DFT results

When trigonal Pb3S2Te (No. 164) is calculated with DFT (PBEsol), the E_f is -0.5 eV/atom.
When tetragonal GaPtRhHf (No. 119) is calculated with vdW-DF3-opt1, the E_f is -0.9 eV/atom.
We ran rMS-RPBEl on trigonal PtCs2C2 (No. 164) and found that its E_f is -0.1 eV/atom.
When monoclinic SnHgCu2S2Se2 (No. 5) is calculated with SevenNet-l3i5 (machine-learned potential), the E_f is -0.3 eV/atom.
We ran PET-MAD-S 1.6 (machine-learned potential) on monoclinic PbK2Br4 (No. 12) and found that its E_f is -1.7 eV/atom.
When rhombohedral Zn2Cd3Se2Te3 (No. 160) is calculated with DFT (PBEsol), the E_f is -0.5 eV/atom.
When orthorhombic AuC2N3 (No. 63) is calculated with r2SCAN+D3(BJ), the E_f is 0.4 eV/atom.
When orthorhombic PtTi3B4 (No. 47) is calculated with HSE06 hybrid DFT (remark: doubtful: it includes the strain energy of another functional's geometry), the E_f is -1.1 eV/atom.
We ran optPBE-vdW on hexagonal CuYP (No. 187) and found that its E_f is -1.0 eV/atom.
We ran PBEsol+D3(BJ) on Sr2SiGeO6 (P21) (remark: doubtful: it includes the strain energy of another functional's geometry) and found that its E_f is -2.7 eV/atom.
We ran HSE06 hybrid DFT on trigonal GaIn2PAs2 (No. 156) (remark: doubtful: it includes the strain energy of another functional's geometry) and found that its E_f is -0.4 eV/atom.
When tetragonal GaPtTiSc (No. 99) is calculated with HSE06 hybrid DFT, the E_f is -0.8 eV/atom.
We ran r2SCAN meta-GGA on rhombohedral Ga4HgSb4Te (No. 160) and found that its E_f is -0.2 eV/atom.
We ran r2SCAN meta-GGA on Ag4In3GaO8 (P-3m1) and found that its E_f is -1.3 eV/atom.
We ran BLYP on hexagonal GaV2C (No. 194) (remark: doubtful: it includes the strain energy of another functional's geometry) and found that its E_f is -0.5 eV/atom.
When Pt2Cl5F3 (Cm) is calculated with WC (remark: doubtful: it includes the strain energy of another functional's geometry), the E_f is -0.7 eV/atom.